{"formula": "cubic WIrGa", "sg": "F-43m", "xc": "r2SCAN+rVV10", "ΔE_f [eV/atom]": -0.22}
{"formula": "HgIn3", "sg": "Pm-3m", "xc": "r2SCAN", "ΔE_f [eV/atom]": 0.01}